## C in place of P at the interface of Au(001) on InP(001), 1.43×10¹⁴ per cm²
DFT-r2SCAN results
remark: a lone dopant may differ; an idealized interface; this method failed its lab check on Si and Ge
ΔΦBn (doped − undoped): 0.23 eV

## fluorine at an interfacial interstitial position in the TiGe2(010)/Ge(001) contact, 2D concentration of 1.24×10¹⁴ atoms per cm²
DFT-r2SCAN results
remark: another sort of site lies lower; the Fermi level reaches a band edge; an idealized interface; this method failed its lab check
ΔΦBn (doped − undoped): 0.03 eV

## interfacial Zn_In in TiN(001)/InP(001), 2D concentration of 1.43×10¹⁴ atoms per cm²
DFT-HSE06 results
remark: a nearly equal site gives another shift; the Fermi level reaches a band edge; a coarse k-mesh; an idealized interface; the same calculation in r2SCAN failed its lab check on Si and Ge
ΔΦBn (doped − undoped): 0.74 eV

## substitutional As on the Si site at the CoSi2(001)/Si(001) interface with half an atomic plane of Co, 2D concentration of 0.84×10¹⁴ atoms per cm²
DFT-r2SCAN results
remark: a nearly equal site gives another shift; an idealized interface; this method failed its lab check
ΔΦBn (doped − undoped): -0.12 eV

## Si(110)/MoSi2(001) heterointerface with N atoms occupying Si sites, 2D concentration of 0.8×10¹⁴ atoms per cm²
DFT-r2SCAN results
remark: another sort of site lies lower; an idealized interface; this method failed its lab check
ΔΦBn (doped − undoped): 0.02 eV

## Ge(111)/NiGe(101) heterointerface with Te atoms occupying Ge sites, 2D concentration of 1.79×10¹⁴ atoms per cm²
DFT-HSE06 results
remark: a coarse k-mesh; an idealized interface; the same calculation in r2SCAN failed its lab check
ΔΦBn (doped − undoped): -0.07 eV

## Si(110)/MoSi2(001) heterointerface with Sb atoms occupying Si sites, 2D concentration of 1.59×10¹⁴ atoms per cm²
DFT-HSE06 results
remark: an idealized interface; the same calculation in r2SCAN failed its lab check
ΔΦBn (doped − undoped): -0.18 eV

## interfacial Sc_Ti in the C49-TiSi2(021)/Si(110) contact, 2D concentration of 1.19×10¹⁴ atoms per cm²
DFT-r2SCAN results
remark: an idealized interface; this method failed its lab check
ΔΦBn (doped − undoped): 0.00 eV

## Ge(001)/NiGe(010) heterointerface with Si atoms occupying Ge sites, 2D concentration of 0.78×10¹⁴ atoms per cm²
DFT-r2SCAN results
remark: the Fermi level reaches a band edge; an idealized interface; this method failed its lab check
ΔΦBn (doped − undoped): 0.00 eV

## C54-TiSi2(311)//Si(111) interface, B on Si site, 2D concentration of 0.43×10¹⁴ atoms per cm²
DFT-r2SCAN results
remark: another sort of site lies lower; a nearly equal site gives another shift; an idealized interface; this method failed its lab check
ΔΦBn (doped − undoped): 0.04 eV

## C_N at the Pt(001)/GaN(0001) interface, 2D concentration of 0.71×10¹⁴ atoms per cm²
DFT-r2SCAN results
remark: an idealized interface; this method failed its lab check on Si and Ge
ΔΦBn (doped − undoped): 0.00 eV

## interfacial Ge_In in TiN(001)/InP(001), 2D concentration of 1.43×10¹⁴ atoms per cm²
DFT-HSE06 results
remark: a nearly equal site gives another shift; the Fermi level reaches a band edge; a coarse k-mesh; an idealized interface; the same calculation in r2SCAN failed its lab check on Si and Ge
ΔΦBn (doped − undoped): 0.08 eV

## interstitial F at the C54-TiSi2(010)/Si(001) interface, 2D concentration of 1.35×10¹⁴ atoms per cm²
DFT-HSE06 results
remark: another sort of site lies lower; an idealized interface; the same calculation in r2SCAN failed its lab check
ΔΦBn (doped − undoped): -0.10 eV

## La in place of Ni at the interface of NiSi(001) on Si(001), 1.12×10¹⁴ per cm²
DFT-HSE06 results
remark: another sort of site lies lower; an idealized interface; the same calculation in r2SCAN failed its lab check
ΔΦBn (doped − undoped): -0.27 eV

## Si(111)/ZrSi(001) heterointerface with Ge atoms occupying Si sites, 2D concentration of 1.95×10¹⁴ atoms per cm²
DFT-r2SCAN results
remark: an idealized interface; this method failed its lab check
ΔΦBn (doped − undoped): -0.01 eV

## aluminum replacing germanium or silicon at the interface of NiSi0.5Ge0.5(010) on Si0.5Ge0.5(001), 2D concentration of 0.81×10¹⁴ atoms per cm²
DFT-r2SCAN results
remark: the Fermi level reaches a band edge; an idealized interface; this method failed its lab check
ΔΦBn (doped − undoped): 0.01 eV